OH-terminated a-SiO2, 4.1 OH/nm², etch step (*O)2Si(OH)2 + HF(g) + H2O(g) → (*O)2SiF(OH) + H2O(g) + H2O(g) (HF replacing OH, with H2O as the proton's relay), one Si at the site coordinated before the step to O at 1.60, 1.63, 1.64 and 1.64 Å, 1.45 nm² simulation cell by transition-state theory on ωB97M-V//r²SCAN+rVV10 with a CCSD(T) cluster correction (remark: r2SCAN+rVV10 missed its lab check on barriers; one patch of a glass that a learned potential made; one site of one small amorphous model; the products lie above the transition state; the surface is metastable, as it has a lower form) -> lg(k/s⁻¹) at 25 °C, reactant already adsorbed -1.2, lg(k/s⁻¹) at 250 °C, reactant already adsorbed 4.1, lg(k/s⁻¹) at 600 °C, reactant already adsorbed 6.8
Pca2_1 HfO2 (111) slab in vacuum (2 cation layers), polar axis ∥ c, 4 (O → 2 F)/45 Å² on each face, +/− faces defined by as-cut P by r²SCAN+rVV10 (remark: not checked against measurements; the film left that phase as it relaxed, and what it became depends on the search; the phase may yet survive in DFT) -> ⟨M–O⟩ bond length of 3-coordinated O at the negative polar (P⁻) termination 2.08 Å, average partial charge (Bader) of O with cation coordination number 3 at the negative polar surface -1.25 e, ⟨M–O⟩ bond length of 4-coordinated O at the negative polar (P⁻) termination 2.24 Å, average partial charge (Bader) of O with cation coordination number 4 at the negative polar surface -1.31 e